First-principles data

Compound  Space group  Theory  Result
La$_{3}$AgZn$_{8}$  R3m, no. 160  r2SCAN  E$_{f}$ -0.3 eV/atom
Ba$_{3}$Ce$_{2}$UN$_{6}$  C2/m, no. 12  r2SCAN  minimum U–N interatomic distance 2.28 Å; minimum Ce–N interatomic distance 2.45 Å; minimum Ba–N interatomic distance 2.87 Å
CoNi$_{2}$InC  P4/mmm, no. 123  r2SCAN  saturation magnetic polarisation J$_{s}$ 0.29 T; degree of spin polarisation at the Fermi energy -8 %
Y8Pd2Zn  C2/m  r2SCAN  volume per atom 27 A^3/atom